Computed values

the reaction CH3CH2I* → CH2CH2I* + H* on Rh(111) precovered with 3.0 PF3 per nm², 1.01 nm² cell; harmonic transition-state theory on optB88-vdW//rev-vdW-DF2 (remark: the same calculation in rev-vdW-DF2 missed its lab check on clean surfaces' barriers; any barrier to entering the layer is left out; further bonds break past the saddle); common logarithm of the reaction probability per surface collision from the gas phase at 300 °C, layer blocking not included -0.1
the reaction CH3CH(CH3)OH* → CH3CH(CH2)OH* + H* on Ru(0001) precovered with 1.9 (Cp) per nm², 1.59 nm² cell; harmonic transition-state theory on RPBE//rev-vdW-DF2 (remark: any barrier to entering the layer is left out; may be too fast, as any rise to the separated fragments isn't counted); common logarithm of the reaction probability per surface collision from the gas phase at 300 °C, layer blocking not included -15.6